First-principles data

| Formula | Case | Functional | Remark | Result |
|---|---|---|---|---|
| fcc Cu Σ19(331)[1-10] STGB containing a solute S atom | A = 1.11 nm² per solute | RPBE | the same calculation in r2SCAN missed its lab check | lowest segregation energy, referenced to a substitutional site in bulk Cu (negative values favour segregation) -0.56 eV |
| gas-phase reaction Co(CO)2(NO)(py) → Co(CO)2(NO) + pyridine | py: pyridine | a collision-limit estimate on ωB97M(2)//PBE0-D3(BJ) | not checked against measurements | log10 of the upper limit to the high-pressure-limit rate constant (s⁻¹) at 200 °C 2.9; log10 of the upper limit to the high-pressure-limit rate constant (s⁻¹) at 300 °C 5.7; log10 of the upper limit to the high-pressure-limit rate constant (s⁻¹) at 400 °C 7.7 |